Simulation summary

Within mBEEF, Zn2TaNb3N8 (space group R-3m, rhombohedral) is found to have an electron effective mass m* of 0.17 mₑ.
TaNbSn2S4Se4 (space group P-1) was studied in PET-OMat-S (machine-learned potential) (remark: doubtful: it includes the strain energy of another functional's geometry), where its heat of formation equals -0.6 eV atom⁻¹.
Within DFT (r2SCAN), the (001) surface plane of BaAgSi (space group P213, cubic) (thickness t = 10.2 Å) is found to have a DOS within ~0.2 eV of EF of 0.563 states/eV per atom.
A (110) film of Ba2AuSb (about 12 Å thick (on the ordered crystal's own axes)) was studied in hybrid DFT (HSE06), where its electron affinity equals 2.3 eV.